Simulation summary

r2SCAN+rVV10 run on In3ScCl6 (#14), no spin finished: calculated least direct gap = 2.60 eV
r²SCAN run on Ag2YbSi2 (#139) finished: volume = 18.4 Å³ per atom
r2SCAN+rVV10 run on Bi6Li5 (#71) finished: volume = 24.8 Å³ per atom
r²SCAN run on CsLa(CN2)2 (C2) finished: magnetic moment = 0.00 μB per atom
r²SCAN run on rubidium hexafluorosilicate (#225) finished: static dielectric constant = 4.7
r2SCAN+rVV10 run on CuRaP (#194) finished: formation energy = -0.76 eV per atom
r2SCAN+rVV10 run on CrAlTe2 (#122) finished: largest atomic moment = 3.98 μB, magnetisation = 0.00 T, lead of parallel spins over the best other order = -81 meV per magnetic atom
PBE0 run on CsAuBr3 perovskite (I4/mmm) finished: volume = 37.1 Å³ per atom
r²SCAN run on Sn2Na2O3 (#31) finished: density = 4.46 g/cm³, energy above competing phases = 107 meV/atom, cohesive energy = 4.00 eV/atom
r²SCAN run on K3SbS3 (R3m) finished: density-of-states mass of the electrons = 2.97 mₑ, electron mass in the lightest direction = 0.89 mₑ, electron mass in the heaviest direction = 1.95 mₑ, electrons' distance to the next band at their edge = 0.67 eV, density-of-states mass of the holes = 16.05 mₑ, hole mass in the lightest direction = 3.82 mₑ
a constant relaxation time in r2SCAN with spin-orbit coupling run on ZnSr2N2 (#139), temperature: 300, doping: 20 finished: Seebeck coefficient with 10²⁰ electrons per cm³ at 300 K from the bands alone = -149 μV/K, Seebeck coefficient with 10²⁰ holes per cm³ at 300 K from the bands alone = 224 μV/K
r²SCAN run on NaIrH2F6 (#12) finished: magnetic moment = 0.00 μB per atom